First-principles data

Crystal; Symmetry; System; Method; Remark; Result
MgPbSSe; P-6m2, no. 187; -; DFT (PBEsol); without LO-TO splitting; highest-frequency Γ mode without LO–TO splitting 345 1/cm
NbW5CN5; Pm; -; r2SCAN+SOC; doubtful: it includes the strain energy of another functional's geometry; formation enthalpy -0.37 eV/atom
ordered Mg0.5Cd0.5S; Pmmn, no. 59; (010) face, film 7.9 angstroms in thickness; DFT (r2SCAN); -; surface energy γ 0.46 J/m²
ordered MgTe0.25Se0.75; Pm-3m, no. 221; -; hybrid DFT (HSE06); -; average volume per atom 21.8 Å3/atom